When Mg₂AuIn in Fm3̄m is calculated with LDA (remark: without LO-TO splitting), the highest optical phonon frequency at Γ is 224 cm-1.
We ran r2SCAN on SrAs₃ in C2/m (on the lattice of BaAs3) (remark: without LO-TO splitting) and found that its highest optical phonon frequency at Γ is 237 cm-1.